First-principles data

AgGaGeS4 in I-4, self-trapped electron | r²SCAN | trapping energy 0.24 eV | level below conduction band 1.18 eV | distortion energy 0.94 eV | hopping barrier 0.24 eV
Sn2HgMgP4 in I-4, No. 82, Mg(Sn), 2d (0, 0.5, 0.75), growth limit minimizing the defect's ΔH_f | r²SCAN+rVV10 with HSE06 band edges (remark: further charges may be stable) | formation energy with Fermi level at valence band top (charge -1) 2.64 eV | formation energy with Fermi level at valence band top (charge -2) 3.02 eV
RhFeLaGe2 in I-4m2, No. 119, (103)-oriented surface, top layer a half layer of Fe, then Ge | r²SCAN | work function 3.80 eV
beta-silicon nitride, Si(N)–C(N) complex | r²SCAN | binding energy (positive if they attract) (C_N(-1) + Si_N(+1) → C_N–Si_N(0)) 2.39 eV | binding energy (positive if they attract) (C_N(-1) + Si_N(-1) → C_N–Si_N(-2)) -0.24 eV
CoRh2Se4 in C2/m, (20-1) surface, ending in Se over Rh, Se and Co | r²SCAN | outer atoms move out from slab middle (Se) -0.04 Å
GaPt2Zr2Sb in I-42d, No. 122, Te(Sb) | r²SCAN with HSE06 band edges | transition level above valence band (+1/0) 1.37 eV | transition level below conduction band (+1/0) 0.03 eV
SmCsSiS4 in P212121, No. 19, V(Cs) | DD-RSH-CAM (remark: further charges may be stable; 4f levels left out) | transition level above valence band (0/-1) 0.87 eV | transition level below conduction band (0/-1) 3.80 eV
Sc3GaN in Pm-3m, dilute Pt solute | r²SCAN (remark: it replaces Ga) | heat of solution at saturation -0.04 eV | change of volume -0.4 Å³ per solute atom
Ti3La6S14 in P3, No. 143, (01-11)-oriented surface, top layer La, then 2 S | r²SCAN | work function 3.91 eV
CaAgSbTe3 in P21/m, interstitial Te | HSE | transition level above valence band (+2/0) 0.49 eV | transition level below conduction band (+2/0) 0.73 eV | transition level above valence band (0/-2) 0.93 eV | transition level below conduction band (0/-2) 0.28 eV
As2SeS2 in P21/c, No. 14, S(As), Wyck. 4e, frac. coords 0.05 0.13 0.28, defect's lowest-energy growth limit | r²SCAN+rVV10 with HSE06 band edges (remark: further charges may be stable) | formation energy with Fermi level at valence band top (charge +1) 0.10 eV | formation energy with Fermi level at valence band top (charge 0) 1.11 eV | formation energy with Fermi level at valence band top (charge -1) 2.05 eV
wollastonite-type calcium metagermanate, F(O), 2i Wyckoff site with reduced coordinates (0.23, 0.64, 0.54) | r²SCAN with HSE06 band edges | emission width at 300 K (hole capture at charge -1) 0.74 eV